Simulation summary

With transition-state theory on rev-vdW-DF2//r2SCAN+rVV10, we obtain for the reaction Ru(tmm)(CO)3 → Ru(tmm)(CO)3* (between the inhibitors; Ru(tmm)(CO)3 = tricarbonyl(trimethylenemethane)ruthenium) at a full inhibitor layer of (3-aminopropyl)triethoxysilane (bound by APTES → SiC9H22NO3* + ½ H2; 1.3 per nm²) on bare Ru(0001) (1.57 nm² cell, gas at 10 Pa) (remark: not checked against measurements; from a constrained structure, not a true saddle; the top may be a constrained point on the way into the layer; with estimated vibrations) a log10 of the rate constant of the reaction from the adsorbed state in s⁻¹ (250 °C) of 7.2.

Calculations on the reaction [C2H6N]* + Ru(EtCp)(NC4H4) → EtCp* + [C2H6N]Ru(NC4H4) (Ru(EtCp)(NC4H4) = (ethylcyclopentadienyl)(pyrrolyl)ruthenium) at a full inhibitor layer of bis(dimethylamino)dimethylsilane (bound by SiMe2(NMe2)2 → SiC4H12N* + C2H6N*; 1.1 per nm²) on clean (100) surface of TiN (1.78 nm² periodic slab, gas held at 10 Pa) with transition-state theory on rev-vdW-DF2//r2SCAN+rVV10 (remark: not checked against measurements; from a constrained structure, not a true saddle; its electronic state is in doubt; with estimated vibrations) yield a log10 of the rate constant of the reaction from the adsorbed state in s⁻¹ (250 °C) of -23.2.

With transition-state theory on optB88-vdW//r2SCAN+rVV10, we obtain for the reaction O-H* + HfCl4 → O-HfCl3* + HCl at a full inhibitor layer of ethanol (bound by EtOH + OH* → C2H5O* + H2O; 3.4 per nm²) on amorphous MoO₃, OH coverage 4.1 nm⁻² (native MoOx model) (1.46 nm² periodic slab, gas held at 10 Pa) (remark: not checked against measurements; from a constrained structure, not a true saddle; one patch of a glass that a learned potential made; with estimated vibrations) a log10 of the rate constant of the reaction from the adsorbed state in s⁻¹ (250 °C) of 3.5.

With transition-state theory on rev-vdW-DF2//r2SCAN+rVV10, we obtain for the reaction Cu(hfac)2 → Cu(hfac)* + hfac* (Cu(hfac)2 = bis(hexafluoroacetylacetonato)copper) at a full inhibitor layer of butanethiol (bound by BuSH → C4H9S* + ½ H2; 6.1 per nm²) on clean Cu(111) surface (1.48 nm² periodic slab, gas held at 10 Pa) (remark: not checked against measurements; a surface atom is drawn up, over an unknown barrier; from a constrained structure, not a true saddle; with estimated vibrations) a log10 of the rate constant of the reaction from the adsorbed state in s⁻¹ (250 °C) of -6.8.